PBEsol gives Si: silicon with 3 O added, structure 5a0424 an E − E_start of -0.51 eV.